Simulation summary

| Crystal | Symmetry | Case | Theory | Remark | Result |
|---|---|---|---|---|---|
| TaAl2F8 | C2/m | - | rVV10 | doubtful: a missing or small moment may come from starting with too little spin, or none | electronic density of states near the Fermi level (within about 0.4 eV) 0.590 states/eV per atom |
| Zr6Si2P | P-62m | on the lattice of Zr6Al2P | r2SCAN | - | mean distance to the closest neighbouring atom 2.814 Å; mean bond length between the Si site and its 9 nearest neighbours 2.927 Å |
| trigonal AlN₆Sc₂Y₃ | #156 | - | PBEsol | without LO-TO splitting | top zone-centre optical mode 631 1/cm |
| hexagonal CsKPdSi₂ | #187 | - | r2SCAN | - | average volume per atom 41.1 Å^3/atom |